crystal, space group, theory, remark, calculated band gap [eV], experimental value
monoclinic Am(BF4)2, "C2/m, #12", HSE, -, 3.34, -
monoclinic NaIBr, "C2/m, #12", HSE, -, 2.23, -
tetragonal BaNd2CoS5, "I4/mcm, #140", r²SCAN, 4f levels left out, 1.08, -
tetragonal AgBiCr2O8, "I-4, #82", HSE, -, 2.54, -
rhombohedral Sr2ZnRhO6, "R-3, #148", HSE, -, 1.17, -
tetragonal Sr2Pd4Ge3Sb, "P-4m2, #115", r²SCAN, -, 0.00, -
tetragonal CsMg4P3, "P4/mmm, #123", HSE, -, 2.02, -
monoclinic Ni2MnCl6, "C2/m, #12", HSE, -, 3.69, -
cubic Na2ZrOsO6, "Fm-3m, #225", r²SCAN, -, 0.00, -
orthorhombic YSeS, "Immm, #71", HSE, -, 1.25, -
monoclinic C9H18ClNO2, "P2_1, #4", HSE, -, 6.66, -
rhombohedral GeSe, "R-3m, #166", HSE, -, 0.23, GeSe (orthorhombic): band gap = 1.2 eV (approximate value)
triclinic TlCoMnCl6, "P1, #1", HSE, -, 1.08, -
FeZnSb6, C2/m, r2SCAN+rVV10, -, 0.00, -
Y7PdSe5, Cmcm, HSE, -, 0.00, -
monoclinic C11H16N4O5, "P2_1, #4", HSE, -, 5.20, -
tetragonal FeCoIr6, "P4/mmm, #123", r²SCAN, -, 0.00, -
Ba3CrTi2O9, C2/m, HSE, -, 1.72, -
monoclinic Li3In3CrCl8, "C2/m, #12", HSE, -, 1.60, -
hexagonal La23Mg4Rh7, "P6_3mc, #186", r²SCAN, -, 0.00, -
triclinic C12H17NO5S, "P-1, #2", r2SCAN+rVV10, -, 4.16, -
orthorhombic LiTlPu2O8, "Cmmm, #65", HSE, -, 2.39, -
tetragonal ZrTiNi, "P4/nmm, #129", r²SCAN, -, 0.00, -
Ru5Sn7, I4mm, r²SCAN, -, 0.00, -
orthorhombic Ba2Pa(SH)S4, "Cmc2_1, #36", HSE, -, 2.40, -
MnPdGa2, P4/mmm, r²SCAN, -, 0.00, -
cubic Ir3InB, "Pm-3m, #221", r²SCAN, -, 0.00, -
orthorhombic FrUSbO6, "Imma, #74", r²SCAN, -, 1.93, -
orthorhombic AgIn3Sn, "Fmmm, #69", HSE, -, 0.00, -
NaAgCrCl6, C2, HSE, -, 1.43, -
rhombohedral Sr3U4N9, "R3, #146", HSE, -, 1.12, -
orthorhombic Mg4(CN2)N2, "Pnma, #62", HSE, -, 3.23, -